Simulation summary

At the PBE0 level, In2AlP2Sb (Imm2) (-1% biaxial strain in the (001) plane) shows a calculated smallest direct gap of 1.780 eV.

According to HSE06+D3(BJ), Zr3TiO8 (Pmm2, #25) has a calculated smallest direct gap of 4.336 eV.